First-principles data

According to HSE06, Pt on Ga's site in zinc-blende GaAs [F-43m] (in its lowest form at each charge) (remark: the spin is unsure) has a V_rel (q = 0) of -0.3 Å^3, a strain derivative of the formation energy in charge state 0 under tensile biaxial strain in the (001) plane of 1 meV/% and a strain derivative of the defect formation energy under uniaxial tension along [110], charge state 0 of 1 meV/%.
At the rev-vdW-DF2 level, the band of the Ga-O stretch of OH bonded to Ga (the lower in wavenumber of 2 such; one mode per cell) at the reacting site after the step O-H* + AlMe3 → O-AlMe2* + CH4 on amorphous InGaZnO4 with 6.9 OH per nm² (1.2 nm² cell) (remark: such values missed their lab check in r2SCAN+rVV10; one small patch, and a learned potential made the glass; the product may have lower forms) shows a vibrational frequency in the harmonic approximation of 584 cm^-1.